When the Ba-Hg compound BaHg2 (space group P6/mmm, No. 191) is calculated with DFT (r2SCAN), the volume-specific absorption cross-section σ_abs/V of a small sphere in H₂O (400–700 nm) is 28 μm²/μm³ and the volume-specific absorption cross-section σ_abs/V of a small sphere in H₂O (700–1350 nm) is 7.0 μm²/μm³.
We ran DFT (r2SCAN) on the Zr-Ru-In compound Zr2RuIn (space group P2/m, No. 10) and found that its imaginary part of the interband dielectric function at 3 eV is 18 and its imaginary part of the interband dielectric function at 5 eV is 14.